Calculated properties

Calculations on the (100) surface of beta-AuSe with r2SCAN+rVV10 yield an ionization potential of 5.66 eV.

Calculations on the (112) surface of BaLa2CdSe5 (I4/mcm) with r2SCAN+rVV10 yield an ionization potential of 5.52 eV.

With r²SCAN, we obtain for the (101) surface of PdAlF6 (P-1) an ionization potential of 9.03 eV.

With r²SCAN, we obtain for the (11-20) surface of TaAlN2 (No. 186) an ionization potential of 4.52 eV.

Calculations on the (112) surface of perovskite ScYO3 with r²SCAN yield an ionization potential of 6.41 eV.

With r2SCAN+rVV10, we obtain for the (0001) surface of Hf2CO2 (No. 164) an ionization potential of 5.28 eV.

With r2SCAN+rVV10, we obtain for the (100) surface of SrWO4 (I41/amd) an ionization potential of 7.70 eV.

Calculations on the (010) surface of wurtzite-stannite CdCu2SiS4 with r2SCAN+rVV10 yield an ionization potential of 5.32 eV.